PBEsol gives Pd2InGa (P4/mmm) a frequency of the lowest Γ-point optical mode (negative values denote imaginary frequencies) of 78.84 cm⁻¹. EAM (force field) gives rhombohedral Co2Ni2Cu3 (R-3m) a frequency of the lowest Γ-point optical mode (negative values denote imaginary frequencies) of 54.78 cm⁻¹. PET-MAD-S 1.6 (machine-learned potential) gives trigonal Ca2TeCl2 (P-3m1) a frequency of the lowest Γ-point optical mode (negative values denote imaginary frequencies) of 109.4 cm⁻¹. SevenNet-0+D3(BJ) (machine-learned potential) gives MgSnPAs (Cc) a frequency of the lowest Γ-point optical mode (negative values denote imaginary frequencies) of 67.01 cm⁻¹.